Simulation summary

Crystal  Space group  Case  Method  Remark  ΔE_f [eV]
Ge1 Li2 Mg1 Te4  I-4  neutral germanium vacancy defect, vs. pure elements, 32 atoms/cell  HSE06  doubtful: it includes the strain energy of another functional's geometry  2.92